First-principles data

Compound & Symmetry & Theory & Remark & Formation energy from the elements [eV per atom] \\
\hline
Mo2InC & P-6m2 & hybrid DFT (HSE06) & - & 0.13 \\
HfPtS₃Se & #8 & TM & doubtful: it includes the strain energy of another functional's geometry & -0.92 \\
strontium magnesium phosphide Sr₂MgP₂ & #36 & PET-MAD-S 1.6+D3(BJ) (machine-learned potential) & - & -1.26 \\
Al3B2Sb5 & Imm2 & DFT (LDA) & doubtful: it includes the strain energy of another functional's geometry & 0.20 \\